Simulation summary

| Formula | Symmetry | Case | Theory | Computed band gap [eV] |
|---|---|---|---|---|
| Ge1 Mo3 Si5 | No. 44 | (010)-oriented surface, 9.6 Å film | DFT-PBEsol | 0.00 |